| compound | symmetry | case | method | remark | computed bandgap energy [eV] | measured |
|---|---|---|---|---|---|---|
| Co2CuNb3 | No. 123 | - | r²SCAN | - | 0.00 | - |
| Ag2BaMnS4 | No. 23 | shear strain of +2.25% between the [001] and [100] directions | HSE | - | 0.00 | - |
| C2CaMgN4 | No. 166 | - | HSE | - | 4.82 | - |
| OTi2Zr2 | No. 123 | using the Hf2Zr2O cell parameters | SCAN | - | 0.00 | - |
| BiLi9Sb2 | No. 71 | (001) biaxial strain, ε = +0.75% | DD-r2SCANH | doubtful: the step to a band edge, which was taken from another method's bands, may not hold here | 1.37 | - |
| C3NbTa3W2 | No. 156 | P3m1 configuration, 25% heteroatomic pairs | HSE | - | 0.00 | - |
| tungsten disilicide (WSi2) | No. 62 | (001) biaxial strain, ε = +0.8% | DFT-LDA | - | 0.00 | WSi2 (hexagonal, P6222): band gap 0.4 eV (film, thermal gap from intrinsic region above 800 K, metastable phase, sheet resistivity vs temperature) |
| MoPt3 | No. 139 | - | MS-B86bl | - | 0.00 | - |
| WMoAs2Br2 | P3m1 | +2% biaxial strain in the (0001) plane, other dimensions held | HSE06+D3(BJ) | - | 1.07 | - |
| Ag6AlGaMg8 | No. 139 | - | HISS | - | 0.00 | - |
| Zn2SnAs3 | Cc | - | HSE | - | 0.00 | - |
| Al3AsN2 | No. 155 | - | HISS | - | 3.00 | - |
| Ir2RuZr | No. 123 | - | SCAN | - | 0.00 | - |
| NbW2Al6 | C222 | at 6 GPa | DFT-LDA | - | 0.00 | - |
| titanium monosilicide (TiSi) | No. 221 | - | HSE | - | 0.00 | TiSi (Pnma): band gap 0 eV (metallic, no gap) |
| AsMnPd5 | No. 123 | (001) biaxial strain, ε = -3% | PBEsol+DMFT | not the ground state | 0.00 | - |
| La4InGa3O12 | P-1 | - | B1WC | - | 4.90 | - |
| CuRu2Zr3 | No. 123 | - | optB88-vdW | - | 0.00 | - |
| Ir2MnSn4 | No. 166 | using the MnIr2Al4 cell parameters | GGA-PBEsol | - | 0.00 | - |
| Cl10Ge4H6Si4 | No. 2 | - | HSE06+D3 | - | 4.99 | - |
| O8RhSSe | No. 8 | - | rev-vdW-DF2 | - | 0.00 | - |
| S | P3221 | - | evGW0@r2SCAN | - | 4.32 | S (native sulfur, Fddd): band gap 2.6 eV (approximate) |
| Cs2UO2Cl4 | C2/m | +0.75% biaxial strain in the (001) plane | DD-RSH-CAM | - | 7.09 | - |
| Fe9Co2Pt | P4/mmm | - | DFT-LDA | - | 0.00 | - |
| BaCF | C2/m | +4.5% shear strain between [100] and [010] | r2SCANh | - | 4.30 | - |
| Ba3Sc2Bi4 | C2/m | - | r²SCAN | - | 0.59 | - |
| InPd2 | No. 12 | - | GGA-PBEsol | - | 0.00 | - |
| Br2Cl4TeTl2 | No. 139 | - | r²SCAN | - | 2.35 | - |
| Cr2N4NbW | No. 156 | +1.6% (0001) biaxial strain, out-of-plane dimension fixed | r2SCAN+rVV10 | - | 0.00 | - |
| Au4Sc3 | No. 139 | - | HSE03 | - | 0.00 | - |
| As5Ga3In4N2 | No. 160 | - | TASK | - | 0.00 | - |
| rock-salt yttrium nitride | - | (111) biaxial strain, ε = -0.5% | RS-DDH | - | 0.85 | unstrained YN (Fm-3m): band gap 1.5 eV |